Simulation summary

- orthorhombic BaMg₂O₃ in Cmc2₁, (110) surface: r2SCAN surface energy per unit area 0.9 J/m2
- orthorhombic NbWS₄ in Pmmn, (010) surface: r²SCAN+rVV10 surface energy per unit area 0.2 J/m2
- orthorhombic K₂SnTe₃ in Cmce, (010) surface: r²SCAN+rVV10 surface energy per unit area 0.3 J/m2
- tetragonal Fe₅Co₄ in I4/mmm, (210) surface: r2SCAN surface energy per unit area 2.8 J/m2
- Sc7As2Te2 in Imm2, (031) surface: r2SCAN surface energy per unit area 1.0 J/m2
- RhAs3 in Im-3, (100) surface: r²SCAN+rVV10 surface energy per unit area 1.3 J/m2
- B20 manganese silicide in P2₁3, (110) surface: r2SCAN surface energy per unit area 1.8 J/m2
- hexagonal Ni₂Ga in P6₃/mmc, (101̄1) surface, treated as non-magnetic: r2SCAN surface energy per unit area 2.0 J/m2